Calculations on the (110) Au₅Zn₂Al₂ surface in C2/m, monoclinic (8.2 Å slab) with DFT-PBEsol yield a surface energy of 1.1 J/m2.
With HSEsol, we obtain for a neutral Ir antisite on the Mg site (IrMg) in MgIrZn in C2/m, monoclinic (calculated in a cell of 36 atoms) a density of states within about 0.4 eV of the Fermi level of 0.387 states/eV per atom.